## wurtzite GaN (P63mc), Fe on Ga's site next to Sc on Ga's site, charge +1, spin 2, about C1 symmetry, nucleus: Ga with 4 N at 1.93 to 1.99 Å, 3.19 Å from the atom with the most spin
DD-PBE0 on HSE06 geometries results
remark: the isotropic part lacks core polarization
isotropic ⁶⁹Ga hyperfine coupling a: 15.7 MHz
axial ⁶⁹Ga hyperfine coupling b (A∥ = a + 2b): 1.52 MHz

## gas-phase dissociative ionization e⁻ + Zr(NMe2)2 → Zr(NMe2) + NMe2⁺ (rearranged) + 2 e⁻
r²SCAN-D4//ωB97X-D3(BJ) results
remark: not checked against measurements; a ground state's spin is unsure
thermochemical threshold energy at 0 K: 9.82 eV

## aqueous conversion of [La(C3H3O4)(H2O)8]²⁺ (tricapped trigonal prismatic, singlet, ligand bound by 1 carboxyl O, protonated at carboxyl O) to [La(C3H3O4)(H2O)7]²⁺ (square antiprismatic, singlet, ligand bound by 1 carboxyl O, protonated at carboxyl O), balanced by liquid water; ligand, in any protonation state: malonate
LC-ωPBE-D3(BJ)/SMD//B3LYP-D4 with no outer waters results
remark: not checked against measurements
standard Gibbs energy change at 25 °C: -8.0 kJ/mol

## interstitial H in amorphous In-W-Zn oxide (In:W:Zn = 3:1:2), 155-atom sample no. 3
HSE06 results
remark: a learned potential made the glass; the activation energy is too high, to judge by measurements on In-Ga-Zn oxides
long-range migration barrier from the deepest site (charge +1): 1.34 eV

## Cl diffusion along the Σ7 (111) twist grain boundary in fcc Cu
PBEsol results
remark: the same calculation in r2SCAN missed its lab check
energy of the substitutional Cl above the most stable state of Cl there: 0.00 eV
energy of the pair of substitutional Cl and a vacancy on Cu sites above the most stable state of Cl there: 0.23 eV
energy of the Cl interstitial or interstitialcy above the most stable state of Cl there: 1.67 eV

## tetragonal SrTiO3 (I4/mcm), Ni on Ti's site, net spin 0 μB at charge 0 and 1 μB at charge -1
DD-r²SCAN results
remark: one charge is never the lowest (negative U); depends on the cell's size; may include a distortion of the host itself; such values missed their lab check
vertical emission energy if radiative (electron capture at charge 0): 1.43 eV
vertical photoionization energy (hole release from charge 0): 2.32 eV

## V_Si near the interface of SiO₂ on the 4H polytype of SiC, (11̄00) face, d = 0.2 Å into 4H-SiC (interface 2), bonds to 3 C + 1 O
r2SCAN results
remark: one site in one model; the defect moves or rebonds away from this site; the same calculation in HSE06 missed its lab check
transition level above valence band of 4H-SiC (+2/+1): 0.67 eV
transition level above valence band of 4H-SiC (+1/0): 1.31 eV
transition level above valence band of 4H-SiC (0/-2): 1.65 eV

## Si(111)-2×2 with adatoms plus rest atoms, clean, Br atom (bonded to Si of the surface) of reacted HBr (split into Br (on Si) and H (on Si)), adsorbed at an areal density of 0.65/nm²
r²SCAN on r²SCAN+rVV10 geometries results
remark: the real surface's full reconstruction is left out; other products may be lower
Bader charge of Br (ground state): -0.68 e
Bader charge of Br (with the core hole, counting its charge): 0.02 e
adsorbate's gain of Bader electrons with the core hole (which overstates the charge transfer): 0.30

## complexation reaction [MoO₄]²⁻ + C₆H₆O₃ = [MoO₃(C₆H₅O₃)(OH)]²⁻ in water, ligand, in any protonation state: maltolate
ωB97M-V/SMD//B3LYP-D4 with 12 explicit outer waters results
remark: not checked against measurements, and ωB97M-V/SMD's mean absolute error on binding constants is 2.5 log units
log10 of the equilibrium constant at 25 °C: -1.4
standard Gibbs energy of reaction at 25 °C: 8.2 kJ/mol

## hydroxylated α-Al₂O₃(0001) with a bridging OH density of 15.3 nm⁻², band of the bend of OH bonded to two Al (the 2nd highest in wavenumber of 3 such; 2 modes per cell) at the reacting site before the step O-H* + SiPh(OMe)3 → O-SiPh(OMe)2* + MeOH, computational cell 1.4 nm² in area
r²SCAN+rVV10 results
remark: such values missed their lab check in r2SCAN+rVV10; less sure, as it couples to atoms that were held
harmonic wavenumber of the band's lowest mode: 806 cm-1
harmonic wavenumber of the band's highest mode: 818 cm-1

## reaction HI* → H* + I* on Ru(0001) precovered with 1.3 dmpd per nm², 1.59 nm² cell, dmpd: 2,4-dimethylpentadienyl
RPBE//rev-vdW-DF2 results
remark: the clean surface's value is doubtful; the saddle is mainly another motion than the bond's breaking; the clean surface's cell may differ in width
energy of the transition state less that on the clean surface, both relative to the gas: 0.28 eV

## cobalt monosilicide (P2₁3, #198), S at a vacancy trap on the Co sublattice, S adjacent to 3 Co and 5 Si
r2SCAN results
remark: rough, from a coarse k-mesh
relaxation volume: 9.3 Å³

## In/Lu co-substituted wurtzite AlN with cation-site fractions of 4.17% In and 4.17% Lu, zero stress, single Al₄₄In₂Lu₂N₄₈ SQS, homogeneous polarization switching via the nonpolar h-BN-like phase
HSE06 on r²SCAN+rVV10 geometries results
remark: not checked against measurements
switching barrier: 233.4 meV per formula unit

## non-crystalline In-Zn oxide of metal composition In:Zn = 2:1, Zn atom (bonded to 4 O; 3.17 Å from the defect) at interstitial H (charge +1; as a hydroxyl; nearest metals In at 2.6 Å, In at 2.6 Å, In at 2.7 Å, Zn at 2.8 Å and Zn at 2.9 Å)
LAK on r²SCAN geometries results
remark: such values missed their lab check; a learned potential made the glass
quadrupole coupling C_Q of ⁶⁷Zn: 8.3 MHz

## otherwise uncovered GaP(110), reaction H* + H* → H2(g) (recombinative desorption) at two bonded surface atoms (Ga-H and P-H), simulation box cross-sectional area: 1.25 nm2
RPBE//r²SCAN+rVV10 results
remark: r2SCAN+rVV10 missed its lab check on barriers; a higher saddle may lie on the way
activation barrier: 1.62 eV

## non-crystalline In-Zn oxide of metal composition In:Zn = 1:3, Zn atom (bonded to 4 O at 1.96 to 2.05 Å), defect-free, melt-quenched sample 6
LAK on r²SCAN geometries results
remark: such values missed their lab check; a learned potential made the glass
quadrupole coupling C_Q of ⁶⁷Zn: 15.9 MHz

## bond-cleaving attack of HF, accompanied by HCl, on the Si–N bond of the Si3N4 cluster model Si(NH₂)(OH)₂-NH₂ in water, 3 additional explicit water molecules, 1 M preassociated etchant, associative pathway
r²SCAN-D4/SMD//B3LYP-D4 results
remark: this method missed its lab check; the change with temperature is unreliable; ωB97M-V's Si-N barriers are far below those from measured etch rates
log10 of the Eyring rate per bond in s⁻¹ (80 °C, 1 mol/L of preassociated etchant): 7.1

## gaseous ZrCp(NMe2), name: (cyclopentadienyl)(dimethylamido)zirconium
G0W0@ωB97X-D3(BJ)//ωB97X-D3(BJ) results
remark: not checked against measurements
binding energy of occupied level 19 (counted from the highest, with levels of like energy grouped): 34.6 eV
binding energy of occupied level 20 (counted from the highest, with levels of like energy grouped): 35.7 eV

## O_i point defect near the interface of a-HfO₂ on a-InGaZnO₄, 1.1 Å into the amorphous HfO2 from interface 2, bonded to 1 Hf + 1 O + 1 Zn at charge +2, bonded to 3 Hf at charge -2
HISS results
remark: one site in one model; shallow levels aren't counted; its depth differs with its charge
stable charge with the Fermi level at the VBM of amorphous InGaZnO4: 2 e
stable charge with the Fermi level at the CBM of amorphous InGaZnO4: -2 e

## hydroxylated (0001) surface of α-quartz SiO₂ (geminal silanols, 9.7 OH/nm²), ordered monolayer of the aminosilane C11H19NSi (O-H* + R-SiMe2(NMe2) → O-SiMe2R* + HNMe2, R = benzyl), packing density 2.44 molecules/nm², 2 per supercell
rev-vdW-DF2 results
remark: this kind of calculation missed its lab check; such tilts were far too large
mean tilt of the tails from the surface normal: 23.5 degrees

## 4H-carborundum (P6₃mc, #186), chlorine incorporated on the carbon sublattice neighboring phosphorus incorporated on the silicon sublattice, 4H polytype, charge +1, Cs symmetry, local vibrational mode: the highest of 3, mostly of atoms other than the defect's P, in a phonon gap
HSE06 at r²SCAN's lattice results
remark: its lab check passed, but had no case like this
harmonic wavenumber: 684 cm-1

## the gas-phase protolysis RhF6 + CH3C(O)OH → Rh(CH3C(O)O)F5 + HF
ωB97M-V//ωB97X-D3(BJ) results
Eckart tunneling factor at the highest transition state (100 °C): 1
Eckart tunneling factor at the highest transition state (200 °C): 1
Eckart tunneling factor at the highest transition state (300 °C): 1
Eckart tunneling factor at the highest transition state (400 °C): 1

## boron nitride (F4̄3m, #216), carbon incorporated on the nitrogen sublattice neighboring a nitrogen vacancy defect, in the lowest-energy configuration along its migration path
PBEsol results
remark: not checked against measurements
relaxation volume (charge 0): 0.7 Å³

## gaseous GaMe2(AsH3), name: (arsine)dimethylgallium
binary-encounter-Bethe (BEB) theory on G0W0 levels//ωB97X-D3(BJ) results
remark: not checked against measurements
total electron-impact ionization cross section at 8 eV: 0.434 Å²
total electron-impact ionization cross section at 10 eV: 0.968 Å²
total electron-impact ionization cross section at 12 eV: 1.84 Å²
total electron-impact ionization cross section at 15 eV: 3.77 Å²
total electron-impact ionization cross section at 20 eV: 7.59 Å²
total electron-impact ionization cross section at 30 eV: 12.5 Å²